First-principles data

Compound, Theory, Remark, n-type Schottky barrier height [eV], p-type Schottky barrier height [eV]
MnIr (112) [P4/mmm] deposited on ZnS (110) [F-43m], r2SCAN+rVV10 with HSE06 band edges, this method failed a lab check: a barrier's change between two metals on one substrate, 1.63, 1.78